DFT results

At the scalar-relativistic r2SCAN level, the chromium–antimony neutral-atom pair in isolation (putative electronic ground state) shows an energy of the next electron configuration found above the lowest (1.1 Å apart) of 0.05 eV, an energy of the next electron configuration found above the lowest (1.2 Å apart) of 0.09 eV, an energy of the next electron configuration found above the lowest (1.3 Å apart) of 0.32 eV, an energy of the next electron configuration found above the lowest (1.4 Å apart) of 0.31 eV, an energy of the next electron configuration found above the lowest (1.5 Å apart) of 0.16 eV and an energy of the next electron configuration found above the lowest (1.6 Å apart) of 0.10 eV. According to scalar-relativistic r2SCAN, an isolated pair of neutral Sr and Pt atoms (lowest electronic state found) has an energy of the next electron configuration found above the lowest (0.35 Å apart) of 0.77 eV, an energy of the next electron configuration found above the lowest (0.4 Å apart) of 0.39 eV, an energy of the next electron configuration found above the lowest (0.45 Å apart) of 0.26 eV, an energy of the next electron configuration found above the lowest (0.5 Å apart) of 0.37 eV, an energy of the next electron configuration found above the lowest (0.6 Å apart) of 0.35 eV and an energy of the next electron configuration found above the lowest (0.7 Å apart) of 0.40 eV.